Formula & System & Method & Remark & Result \\
\hline
interstitial O near the interface of SiO2 on Si(110) & 0.3 Å into the amorphous SiO2 from interface 1, bonded to 2 Si at charge 0, Fermi level at the VBM of Si, against O2 molecules & HSE06 hybrid DFT & one site in one model; the defect moves or rebonds away from this site; not checked against measurements & formation energy (charge 0) -3.36 eV \\
a-Ga-Zn-O (Ga:Zn = 5:1) containing an O_i defect & site-averaged, E_F at the CBM, relative to ½O₂ & r2SCAN meta-GGA & a learned potential made the glass; not checked against measurements, and a related check on crystals missed & formation energy (charge 0) 1.00 eV; formation energy (charge -2) -1.93 eV \\
SiH₃ on the (10-15) surface of ruthenium precovered with 5.9 silicon atoms per nm² & surface cell area 1.35 nm² & optB88-vdW//rev-vdW-DF2 & the same calculation in rev-vdW-DF2 missed its lab check on clean surfaces & formation energy (against SiH4(g) and H2(g)) -2.18 eV \\
PF on the Al-terminated (10-11) surface of Ni₂Al₃ & - & rev-vdW-DF2 & this method missed its lab check & formation energy (against HF(g), PH3(g) and H2(g)) -1.84 eV \\
C(CH₂)CCCHCH(O) ring adsorbed on Ir(100) & - & rev-vdW-DF2 & this method missed its lab check & formation energy (against CH4(g), H2O(g) and H2(g)) 6.41 eV \\
self-trapped holes (a peroxide at charge +2) in amorphous In-Zn oxide (In:Zn = 5:1) & on atoms within a few Å of an O site at the top of the valence band, originally bonded to Zn at 1.94 Å, In at 2.08 Å, In at 2.11 Å, Zn at 2.18 Å, Fermi level at the conduction band minimum, against the perfect film & HISS & a learned potential made the glass; not checked against measurements, and a related check on crystals missed; one site in one model & formation energy (charge +2) 1.47 eV \\
interstitially incorporated C close to where the SiO₂ film meets the 4H-SiC(1-100) substrate & 0.6 Å into the amorphous SiO2 from interface 2, bonded to 1 O + 1 Si at charge +2, bonded to 3 Si at charge -2, Fermi level at the VBM of 4H-SiC, against graphite & r2SCAN meta-GGA & one site in one model; includes a wider rearrangement of the stack; not checked against measurements & formation energy (charge -1) 6.78 eV \\
Al(N(CH3)2)I adsorbed on Al/Cu-terminated θ-CuAl2(101) & - & rev-vdW-DF2 & this method missed its lab check & formation energy (against Al(s), CH4(g), NH3(g), HI(g) and H2(g)) -0.91 eV \\
interstitial H near the interface of amorphous Al2O3 on SnO(001) & 4.9 Å into the amorphous Al2O3 from interface 2, bonded to 1 O at charge +1, bonded to 2 Al at charge -1, Fermi level at the VBM of SnO, against H2 molecules & HSE06+D3(BJ) & one site in one model; its depth differs with its charge; not checked against measurements & formation energy (charge -1) 1.21 eV \\
Al(C₂H₅)₃Cl adsorbate on Al/Cu-terminated η2-CuAl(001) slab (axes b < c < a) & - & optB88-vdW//rev-vdW-DF2 & the same calculation in rev-vdW-DF2 missed its lab check & formation energy (against Al(s), CH4(g), HCl(g) and H2(g)) 0.86 eV \\
COOH adsorbed on Mo(110) with a precoverage of 3.6 PF₃ nm⁻² & surface cell area 1.12 nm² & rev-vdW-DF2 & this method missed its lab check on clean surfaces & formation energy (against H2O(g), CH4(g) and H2(g)) 0.38 eV; change in adsorption energy from the clean surface (positive if weaker) -0.18 eV \\
Al_Hf near the a-HfO₂/a-InGaZn₄O₇ interface & 1.0 Å into the amorphous HfO2 from interface 1, at a site bonded to 5 O, Fermi level at the VBM of amorphous InGaZn4O7, against fcc Al and hcp Hf & HISS & one site in one model; not converged with the cell's size; a hybrid's energy for a metal is a doubtful reference; not checked against measurements & formation energy (charge +1) 1.44 eV \\
CH₃C(O)CC(CH₃)O on Al/Rh-terminated RhAl(110) in the presence of preadsorbed oxygen (5.9 × 10¹⁴ atoms/cm²) & surface cell area 1.01 nm² & optB88-vdW//rev-vdW-DF2 & the same calculation in rev-vdW-DF2 missed its lab check on clean surfaces; the surface itself rearranges & formation energy (against CH4(g), H2O(g) and H2(g)) 4.07 eV; change in adsorption energy from the clean surface (positive if weaker) -0.06 eV \\
CCHCHCC on the (211) surface of rhodium precovered with 16.9 oxygen atoms per nm² & surface cell area 1.07 nm² & r²SCAN+rVV10//rev-vdW-DF2 & the same calculation in rev-vdW-DF2 missed its lab check on clean surfaces; the surface itself rearranges; the energy of spin polarization is rev-vdW-DF2's; the layer rearranges into a higher form than its reference, and a lower one may exist; the layer has a lower arrangement that the search missed; may include a further rebuilding of the surface; the layer is metastable; the slab's lower magnetic state isn't used & formation energy (against CH4(g) and H2(g)) 7.93 eV; change in adsorption energy from the clean surface (positive if weaker) 2.53 eV \\
atomic H adsorbed on Si-terminated IrSi(011) (axes b < a < c) precovered with 5.1 OH per nm² & surface cell area 1.57 nm² & optB88-vdW//rev-vdW-DF2 & the same calculation in rev-vdW-DF2 missed its lab check on clean surfaces & formation energy (against H2(g)) -0.50 eV; change in adsorption energy from the clean surface (positive if weaker) -0.22 eV \\
interstitial H near the interface of Si3N4 on Si(111) & 1.3 Å into the amorphous Si3N4 from interface 2, bonded to 1 N at charge +1, bonded to 1 N at charge -1, Fermi level at the VBM of Si, against H2 molecules & r2SCAN meta-GGA & one site in one model; its rebonding leaves an atom further out short of a bond; the H stays a proton, with its electrons on the stack's own atoms; not converged with the cell's size; not checked against measurements & formation energy (charge -1) 1.33 eV \\
interstitial O near the interface of ZrO₂/SiO₂ on Si(001) & 6.5 Å into the Si from interface 1, the upper (001) face of Si against SiO2, bonded to 2 Si at charge 0, Fermi level at the VBM of Si, against O2 molecules & HISS & one site in one model; not converged with the cell's size; not checked against measurements & formation energy (charge 0) -3.02 eV \\
CH₃C(CH₂)NCHCH on a NiSi(010) surface terminated by both Ni and Si atoms (indexed with b < a < c) & - & RPBE//rev-vdW-DF2 & the same calculation in rev-vdW-DF2 missed its lab check & formation energy (against CH4(g), NH3(g) and H2(g)) 5.80 eV \\
Al vacancy close to the SiO₂/Al₀.₂₅Ga₀.₇₅N interface for the two polar orientations of Al₀.₂₅Ga₀.₇₅N & 5.8 Å into the Al0.25Ga0.75N from interface 1, the metal face, (0001), of Al0.25Ga0.75N against SiO2, at a site bonded to 4 N, Fermi level at the VBM of Al0.25Ga0.75N, against fcc Al & HSE06 hybrid DFT & one site in one model; a hybrid's energy for a metal is a doubtful reference; not checked against measurements & formation energy (charge 0) 9.70 eV; formation energy (charge -1) 11.23 eV \\
CH2CN adsorbed on Al/Ru-terminated RuAl(110) & - & RPBE//rev-vdW-DF2 & the same calculation in rev-vdW-DF2 missed its lab check & formation energy (against CH4(g), NH3(g) and H2(g)) 3.41 eV \\
Me-amd adsorbed on Al-terminated NiAl(100) & Me-amd: N,N'-dimethylacetamidinate & rev-vdW-DF2 & this method missed its lab check & formation energy (against CH4(g), NH3(g) and H2(g)) 1.59 eV \\
Hf on Si's site near the interface of pseudomorphic Si0.75Ge0.25 on Si(001) & 2.1 Å into the Si0.75Ge0.25 from interface 1, at a site bonded to 4 Si, Fermi level at the VBM of Si0.75Ge0.25, against hcp Hf and Si & HISS & one site in one model; a hybrid's energy for a metal is a doubtful reference; not checked against measurements & formation energy (charge 0) 2.51 eV \\
cyclo[C(CCH2)CCHCHCH] adsorbed on Co/Si-terminated CoSi2(110) & - & rev-vdW-DF2 & this method missed its lab check & formation energy (against CH4(g) and H2(g)) 7.42 eV \\
interstitial O near the a-Al₂O₃/a-InGaZnO₄ interface & 0.5 Å into the amorphous InGaZnO4 from interface 2, bonded to 1 O + 1 Zn at charge +2, bonded to 1 Al + 2 In + 1 Zn at charge -2, Fermi level at the VBM of amorphous InGaZnO4, against O2 molecules & HSE06 hybrid DFT & one site in one model; not converged with the cell's size; not checked against measurements & formation energy (charge +2) -1.26 eV \\
SiH₂CH₃ adsorbate on a tetragonal WSi₂(112) slab with Si termination and a pre-existing F adlayer of 16.9 atoms nm⁻² & surface cell area 1.24 nm² & RPBE//rev-vdW-DF2 & the same calculation in rev-vdW-DF2 missed its lab check on clean surfaces; the surface itself rearranges; the layer rearranges into a lower form than its reference; the layer has a lower arrangement that the search missed; may include a further rebuilding of the surface & formation energy (against CH4(g), SiH4(g) and H2(g)) 1.53 eV \\
SiH2CH3 adsorbed on Si-terminated NiSi2(111) precovered with 5.2 CH2CHCH2 per nm² & 1.15 nm² cell & optB88-vdW//rev-vdW-DF2 & the same calculation in rev-vdW-DF2 missed its lab check on clean surfaces; the surface itself rearranges; the layer has a lower arrangement that the search missed; the search may have missed a lower arrangement of the layer & formation energy (against CH4(g), SiH4(g) and H2(g)) 0.21 eV; change in adsorption energy from the clean surface (positive if weaker) 0.74 eV \\
O vacancy in the vicinity of the a-HfO₂/a-La₂O₃ interface & 4.5 Å deep in amorphous La₂O₃ measured from interface 2, site bonded to 4 La atoms, Fermi level at its own VBM, O₂ molecules as reservoir & HISS & one site in one model; not converged with the cell's size; a lower structure may be missing; not checked against measurements & formation energy (charge +2) -1.39 eV \\
SiI(ads) on HfSi(210) (Si-term., b < c < a) & - & r²SCAN+rVV10//rev-vdW-DF2 & the same calculation in rev-vdW-DF2 missed its lab check; some starts fell apart, so it may be short-lived & formation energy (against SiH4(g), HI(g) and H2(g)) -1.43 eV \\
Ir(CH₂CHCH)/IrAl(110) adsorption system (Al/Ir-terminated, 5.9 Al(CH₃)/nm² preadsorbed) & surface cell area 1.02 nm² & r²SCAN+rVV10//rev-vdW-DF2 & the same calculation in rev-vdW-DF2 missed its lab check on clean surfaces; the layer rearranges into a higher form than its reference, and a lower one may exist; an adsorbed state may be short-lived & formation energy (against Ir(s), CH4(g) and H2(g)) 3.08 eV; change in adsorption energy from the clean surface (positive if weaker) -0.77 eV \\
ZrHCpCl2 adsorbed on Al-terminated D023-ZrAl3(110) & - & RPBE//rev-vdW-DF2 & the same calculation in rev-vdW-DF2 missed its lab check & formation energy (against Zr(s), CH4(g), HCl(g) and H2(g)) 1.61 eV \\
a-In-Zn-O (In:Zn = 1:1) containing an O_i defect & at a site where it rests at charge 0 as a peroxide ion, with O bonded to Zn at 1.99 Å, Zn at 2.16 Å, In at 2.21 Å, and O bonded to Zn at 2.12 Å, Zn at 2.19 Å, In at 2.30 Å, Fermi level at the conduction band minimum, against ½O2 & r2SCAN meta-GGA & a learned potential made the glass; not checked against measurements, and a related check on crystals missed; one site in one model; includes a lasting rearrangement of the glass & formation energy (charge -2) -0.16 eV \\
CH₂CCH₂O* on Co(0001) & - & r²SCAN+rVV10//rev-vdW-DF2 & the same calculation in rev-vdW-DF2 missed its lab check & formation energy (against CH4(g), H2O(g) and H2(g)) 3.35 eV \\